With optB88-vdW//rev-vdW-DF2, we obtain for the reaction SiI4* → SiI3* + I* on Co/Si-terminated CoSi2(110) (remark: not checked against measurements) an energy of reaction with all species adsorbed separately of -1.40 eV.
Calculations on the elementary step SiH2I2(ads) → SiHI2(ads) + H(ads) on CH2CHCH2-precovered (2.9 nm⁻²) δ-Ni2Si(100) with Ni termination, indexed in the b < a < c setting (supercell area of 1.05 nm²) with r2SCAN+rVV10//rev-vdW-DF2 (remark: not checked against measurements; the layer rearranges into a higher form than its reference, and a lower one may exist; it may split as it lands) yield an energy of reaction with all species adsorbed separately of -0.58 eV.
With RPBE//rev-vdW-DF2, we obtain for the elementary step CHCOH* + * → CHCO* + H* on Rh(100) (remark: not checked against measurements) an energy of reaction with all species adsorbed separately of 0.12 eV.
With rev-vdW-DF2 on r2SCAN+rVV10 geometries, we obtain for the reaction Ge-O + NH3 → Ge-NH2 + H-O of one molecule with one Ge-O bond in amorphous-phase GeO2 (one typical bond, r = 1.76 Å, attacked Ge (O at 1.74, 1.75, 1.76 and 1.77 Å), leaving O (2 Ge, 126° to the bond)) (remark: the same calculation in r2SCAN+rVV10 missed its lab check on reaction energies; a learned potential made the glass; other bonds change too; the attacked bond doesn't fully break) a ΔEr with respect to the isolated gas molecule and the empty glass host (exothermic if < 0) of 0.12 eV.
With HSE06-D3(BJ)//r2SCAN+rVV10, we obtain for the etch step (*Ge)3GeBr + Br2(g) → (*Ge)2GeBr2 + *GeBr (Br2 breaking the Ge-Ge back bond) on (111) surface of germanium with one H atop every top-layer Ge atom (1.25 nm² supercell) (remark: not checked against measurements; a ligand bridges two atoms, which the equation doesn't show; other bonds change too) an energy of the product relative to the separated reactants of 0.28 eV.
Calculations on the step NH3* + Cl* → NH2* + HCl* on Ru(0001) with a preadsorbed Cl coverage of 5.9 nm⁻² (supercell area of 1.02 nm²) with rev-vdW-DF2 (remark: not checked against measurements) yield an energy of reaction with all species adsorbed separately of 1.47 eV.
With r2SCAN+rVV10, we obtain for the reaction OMe* + H* → MeOH (ligand's removal by adsorbed hydrogen; following MeOH → OMe* + H*) on clean Ta(110) (1.23 nm² supercell) (remark: not checked against measurements) a ΔE_rxn (separated products) of 3.77 eV, a surface reaction energy excluding product desorption of 2.65 eV and an E_des of the gaseous product of 1.11 eV.
With r2SCAN+rVV10//rev-vdW-DF2, we obtain for the reaction HCOOH* → HCO* + OH* on Mo(321) precovered with 1.8 acac per nm² (1.67 nm² cell, acac: acetylacetonate) (remark: not checked against measurements; the layer has a lower arrangement that the search missed) an energy of reaction with all species adsorbed separately of -1.98 eV.
Calculations on the dissociation of adsorbed Hf(NH2)F4 into adsorbed Hf(NH)F4 and H on the Hf/N-terminated HfN(100) surface with RPBE//rev-vdW-DF2 (remark: this method puts whole depositions too far uphill) yield an energy of reaction with all species adsorbed separately of -0.41 eV.
With r2SCAN on r2SCAN+rVV10 geometries, we obtain for the reaction S-S + NH3 → S-NH2 + H-S of one molecule with one S-S bond in amorphous-phase GeS2 (d(S–S) = 2.02 Å for a single typical bond, attacked S: 1 S, 1 Ge, leaving S: 1 S, 1 Ge, 105° to the bond) (remark: the same calculation in r2SCAN+rVV10 missed its lab check on reaction energies; a learned potential made the glass) a ΔEr with respect to the isolated gas molecule and the empty glass host (exothermic if < 0) of 0.59 eV.
With r2SCAN+rVV10//rev-vdW-DF2, we obtain for the reaction Al(CH3CH(CH2)CH3)2(Me-amd)* → Al(CH3CH(CH2)CH3)2* + Me-amd* on Al-terminated NiAl(100) (Me-amd: N,N'-dimethylacetamidinate) (remark: this method puts whole depositions too far uphill) an energy of reaction with all species adsorbed separately of -0.09 eV.
Calculations on the bond scission of adsorbed SiF2N(CH3)2 that gives N(CH3)2* and SiF2* on the Si-terminated (110) surface of Mo5Si3 with r2SCAN+rVV10//rev-vdW-DF2 (remark: not checked against measurements) yield an energy of reaction with all species adsorbed separately of -0.16 eV.
Calculations on Ir(hfac)(ads) + O(ads) → Ir(CF3C(O)CC(CF3)O)(ads) + OH(ads) on Ir(100) (hfac: hexafluoroacetylacetonate) with r2SCAN+rVV10//rev-vdW-DF2 (remark: this method puts whole depositions too far uphill) yield an energy of reaction with all species adsorbed separately of -0.37 eV.
With rev-vdW-DF2, we obtain for the reaction Al(acac)I* → AlI* + acac* on Al-terminated Ni2Al3(10-11) (acac: acetylacetonate) (remark: this method puts whole depositions too far uphill) an energy of reaction with all species adsorbed separately of 0.17 eV.
With r2SCAN+rVV10, we obtain for the reaction InMe3 → InMe2* + Me* (dissociative adsorption) on bare Co(0001) (0.84 nm² cell) (remark: not checked against measurements) an E(product) − E(separated reactants) of -2.52 eV and a best-site reaction energy, separated reactants to product (best of the sites found) of -2.60 eV.
With optB88-vdW//rev-vdW-DF2, we obtain for the reaction Si3H8* → SiH3SiHSiH3* + H* on Si-terminated Mo3Si(110) precovered with 3.7 N(CH3)2 per nm² (supercell area of 1.35 nm²) (remark: not checked against measurements; the layer rearranges into a higher form than its reference, and a lower one may exist; an adsorbate has partly split; the search may have missed a lower arrangement of the layer) an energy of reaction with all species adsorbed separately of -0.42 eV.
With rev-vdW-DF2//r2SCAN+rVV10, we obtain for the reaction O-H* + InMe2(dmp) → O-InMe(dmp)* + CH4 (first ligand exchange; dmp = 3-dimethylaminopropyl) on hydroxylated rutile SnO2(110), with 4.7 terminal OH and 4.7 bridging OH per nm² (1.29 nm² cell) (remark: not checked against measurements; other bonds change too; sensitive to the slab's thickness) a reaction energy after desorption of the gaseous product, relative to the separated reactants of -1.67 eV, a pre-desorption reaction energy, from separated reactants to adsorbed products of -1.87 eV and an E_des of the gaseous product of 0.20 eV.
Calculations on the reaction Zr(C2H5)Cp2Cl* → Zr(C2H4)Cp2Cl* + H* on Al-terminated D023-ZrAl3(110) with r2SCAN+rVV10//rev-vdW-DF2 (remark: this method puts whole depositions too far uphill) yield an energy of reaction with all species adsorbed separately of -0.11 eV.
With rev-vdW-DF2, we obtain for the reaction AlH2(EtCp)* → AlH2* + (EtCp)* on Al/Ru-terminated RuAl(110) (remark: this method puts whole depositions too far uphill; an adsorbate's ring lies on the surface, and has nearly left its metal) an energy of reaction with all species adsorbed separately of 0.09 eV.
With RPBE//r2SCAN+rVV10, we obtain for the reaction N-SiH2(NHtBu)* + NH2 → N-SiH(NH2)(NHtBu)* + H (ligand's substitution by a radical; following N-H* + SiH2(NHtBu)2 → N-SiH2(NHtBu)* + tBuNH2; the grafted Si is bonded to one NH of the surface) on (0001) surface of β-Si3N4 covered by 6.0 NH2 and 6.0 NH per nm² (1.50 nm² supercell) (remark: not checked against measurements) a reaction energy after desorption of the gaseous product, relative to the separated reactants of -0.37 eV.
Calculations on the reaction CHC* → CH* + C* on Al/Cu-terminated θ-CuAl2(101) with RPBE//rev-vdW-DF2 (remark: not checked against measurements; the surface itself rearranges) yield an energy of reaction with all species adsorbed separately of 0.42 eV.
With rev-vdW-DF2, we obtain for the reaction cyclo[CH(Si)CHCHCHCH]* → (Cp)* + Si* on Ni/Si-terminated NiSi(010) (axes b < a < c) (remark: not checked against measurements) an energy of reaction with all species adsorbed separately of -0.33 eV.
Calculations on the reaction TaH3(NH3)Cp2* → TaH2(NH3)Cp2* + H* on N-terminated ε-TaN(10-11) with RPBE//rev-vdW-DF2 (remark: this method puts whole depositions too far uphill; an adsorbate's ring lies on the surface, and has nearly left its metal) yield an energy of reaction with all species adsorbed separately of -1.44 eV.
Calculations on the etch step (*Ge)(*GeF)(*Si)SiF → the surface without it + SiF2(g) (SiF2 leaving, with its neighbour's F; once the site has reacted with 1 F2) on Si0.5Ge0.5(100) p(2×2), clean, with buckled (asymmetric) dimers (cell area 1.22 nm²) with RPBE//r2SCAN+rVV10 (remark: not checked against measurements; for the first to leave a perfect terrace; it's only for a move to another site; one random arrangement of the alloy) yield a reaction energy to the adsorbed final state, before desorption of 2.09 eV.
Calculations on the reaction O-H* + AlCl3 → O-AlCl2* + HCl (first ligand exchange) on monoclinic ZrO2(-111) hydroxylated to 2.3 terminal OH/nm² and 2.3 bridging OH/nm², with 2.3 H2O/nm² (cell area 1.33 nm²) with RPBE//r2SCAN+rVV10 (remark: not checked against measurements) yield a reaction energy from separated reactants to separated products at the most favorable site found of -1.21 eV.
With r2SCAN+rVV10//rev-vdW-DF2, we obtain for CH3CH2CH2* → CH3CHCH2* + H* on Al/Cu-terminated η2-CuAl(001) (axes b < c < a) (remark: not checked against measurements) an energy of reaction with all species adsorbed separately of 0.32 eV.
Calculations on the ligand transfer O* + TaF5 → O-TaF4* + F*, which hands F to a top Si atom (originally bonded to 4 O) on amorphous SiO2 with 1.4 free OH per nm² (1.45 nm² cell) with ωB97M-V//r2SCAN+rVV10 (remark: not checked against measurements; one patch of a glass that a learned potential made; other bonds change too; the site is in a strained three-membered ring; the surface is metastable, as it has a lower form) yield an energy of the product relative to the separated reactants of -2.26 eV.
With RPBE//rev-vdW-DF2, we obtain for the reaction H2* → 2 H* on Si-terminated NiSi2(111) precovered with 13.0 Si per nm² (1.15 nm² cell) (remark: not checked against measurements) an energy of reaction with all species adsorbed separately of -0.54 eV.
With r2SCAN on r2SCAN+rVV10 geometries, we obtain for the reaction Al-N + HCl → Al-Cl + H-N of one molecule with one Al-N bond in amorphous-phase Al3O3N (3 typical bonds, averaged) (remark: the same calculation in r2SCAN+rVV10 missed its lab check on reaction energies; a learned potential made the glass; the search is unsure in glasses with a metal; many such bonds gave no path; at some sites the attacked bond doesn't fully break; at some sites it includes a lasting rearrangement of the glass) a ΔEr with respect to the isolated gas molecule and the empty glass host (exothermic if < 0) of 2.35 eV.
Calculations on the etch step (*C)3CF + F(g) → (*C)2CF2 + *C• (F• breaking the C-C back bond) on fluorine-terminated diamond(111), one F atom per top C (0.88 nm² supercell) with HSE06-D3(BJ)//r2SCAN+rVV10 with a ωB97M-V cluster correction (remark: not checked against measurements; its electronic state is in doubt) yield an energy of the product relative to the separated reactants of 4.87 eV.
With rev-vdW-DF2 on r2SCAN+rVV10 geometries, we obtain for the reaction Nb-O + HF → Nb-F + H-O of one molecule with one Nb-O bond in amorphous-phase Nb2O5 (representative scissile bond of 2 Å, attacked Nb center 6-fold coordinated by O, departing O 2-fold by Nb with a bond angle of 163°) (remark: the same calculation in r2SCAN+rVV10 missed its lab check on reaction energies; a learned potential made the glass; other bonds change too; the search is unsure in glasses with a metal; the attacked bond doesn't fully break) a ΔEr with respect to the isolated gas molecule and the empty glass host (exothermic if < 0) of -0.67 eV.
With rev-vdW-DF2, we obtain for MoP(PF3)4* dissociation to MoP(PF3)3* + PF3* on β-Mo2N(001) (Mo/N termination) (remark: this method puts whole depositions too far uphill; a pose with a barely broken bond is lower) an energy of reaction with all species adsorbed separately of -1.20 eV.